| crystal | system | theory | TS Al···N distance (bond cleavage) [Å] | magnitude of the imaginary frequency at the transition state in the rigid-slab approximation [cm^-1] | net QTAIM charge on the adsorbate in the transition state [e] | ZPE correction to the forward barrier [eV] |
|---|---|---|---|---|---|---|
| reaction Al(iPr-amd)Cl2* → AlCl2* + iPr-amd* on Al/Cu-terminated θ-CuAl2(101) | iPr-amd: N,N'-diisopropylacetamidinate | rev-vdW-DF2 | 3.06 | 67 | -0.49 | -0.02 |